Calculated properties

| crystal | space group | functional | largest atomic moment [μB] | magnetisation [T] | lead of parallel spins over the best other order [meV per magnetic atom] |
|---|---|---|---|---|---|
| monoclinic FeThI4Br2 | C2/m | r2SCAN+U | 3.60 | 0.00 | -1 |
| LiRuF4 | Cmmm | r2SCAN+rVV10 | 0.62 | 0.00 | -9 |